Simulation summary

compound  space group  system  functional  remark  result
LaIn2Al2  I4/mmm  -  DFT (PBEsol)  -  near-Fermi-level density of states (DOS, window half-width ≈ 0.4 eV) 0.500 states/eV per atom; ω_max(Γ) of the simulation cell 259.6 cm⁻¹
monoclinic Sc4TiVNi6  No. 12  at 5 gigapascals  optB86b-vdW  -  near-Fermi-level density of states (DOS, window half-width ≈ 0.4 eV) 0.869 states/eV per atom
tetragonal Zr2CO  No. 99  -  HSE06 hybrid DFT  -  near-Fermi-level density of states (DOS, window half-width ≈ 0.4 eV) 0.261 states/eV per atom
tetragonal Hf4PbGeAs6  No. 121  -  DFT-LDA  -  near-Fermi-level density of states (DOS, window half-width ≈ 0.4 eV) 0.383 states/eV per atom; energy of mixing ΔE_mix (reference states: Hf2GeAs3 and Hf2PbAs3, both in space group P-4m2) 20.40 meV/atom
tetragonal Ca2Ag3AuIn2  No. 115  -  DFT (PBEsol)  -  near-Fermi-level density of states (DOS, window half-width ≈ 0.4 eV) 0.402 states/eV per atom; ω_max(Γ) of the simulation cell 206.2 cm⁻¹; energy of mixing ΔE_mix (reference states: CaAg2In and CaAu2In, both in space group Fm-3m) -4.172 meV/atom
rhombohedral HfTiNi3W  No. 160  -  SCAN  -  near-Fermi-level density of states (DOS, window half-width ≈ 0.4 eV) 1.102 states/eV per atom
monoclinic CoWMo6  No. 12  -  PBEsol+SOC  not the ground state  near-Fermi-level density of states (DOS, window half-width ≈ 0.4 eV) 0.863 states/eV per atom; largest on-site spin moment 1.417 μ_B; largest orbital moment magnitude on any atom 0.098 μ_B
tetragonal ScPt2Pd  No. 123  -  HSE06 hybrid DFT  -  near-Fermi-level density of states (DOS, window half-width ≈ 0.4 eV) 0.556 states/eV per atom